formula, symmetry, case, functional, remark, result
Sc2Pt4AlGe(010), Amm2, 5.3 Å film, HSE06, -, theoretical band-gap energy 0.00 eV
Zr2Ti3NbN6, Pmm2, "neutral N-site vacancy (V_N) (site 6 of 6), 48-atom cell", r²SCAN, -, average outward displacement of the defect's nearest neighbors 0.024 angstrom; largest atomic shift in the host crystal 0.073 angstrom
Ge3Si(110), I-42d, "15.9 Å film, hydrogen-capped", PBEsol, -, IP 4.30 eV
V3FePt12, P4/mmm, "Au replacing Pt (Au_Pt) (site 2 of 5), 4.17% Au", PBEsol, -, density of states N(E) averaged over approximately E_F ± 0.4 eV 1.099 states/eV per atom; spin polarisation of the electronic states near the Fermi level 23.61 %; cell spin magnetic moment 15.45 Bohr magnetons; highest spin magnetic moment among all atomic sites 3.317 Bohr magnetons
SrCaU2O8, P2/m, "N replacing O (N_O) (site 2 of 4), 1 in 16", DD-r2SCANH, doubtful, theoretical largest spacing between adjacent energy levels near the Fermi level 2.268 eV
Ta4Rh(110), I4/m, 10.1 Å film, HSE12+SOC, -, theoretical band-gap energy 0.00 eV
filled β-Mn-type Mo3Pd2N(001), -, 5.1 Å film, HSE06, -, theoretical band-gap energy 0.00 eV
MnNiS4, C2/m, -, rev-vdW-DF2, -, ΔH_f -0.53 eV per atom